Computed values

| Compound | Space group | Method | Density [g/cm³] | Energy above competing phases [meV/atom] | Cohesive energy [eV/atom] | States at Fermi level [per eV per atom] |
|---|---|---|---|---|---|---|
| HfNbC₂ | P4/mmm, #123 | r²SCAN | 10.38 | 16 | 7.87 | 0.29 |